Computed values

Within HSE06, a substitutional lithium impurity at the gallium site in 3C-GaP (charge -1, spin 1/2, about C3v symmetry, nucleus: P with 3 Ga at 2.34 Å and 1 Li at 2.54 Å, with the most spin) (remark: the isotropic part lacks core polarization) is found to have a principal ³¹P hyperfine value (smallest in size) of -23.9 MHz, a principal ³¹P hyperfine value (middle in size) of -23.9 MHz and a principal ³¹P hyperfine value (largest in size) of 473 MHz.